GaMoO2 (space group R-3m) by PBEsol → ΔHf -1.4 eV per atom
Ir2NpGe2 (space group I4/mmm) by r2SCAN+SOC → mean density of states in a window of roughly ±0.2 eV centred on EF 0.699 states/eV per atom, max. atomic spin moment ms 3.681 μ_B, largest single-atom μ_orb (magnitude) 1.646 μ_B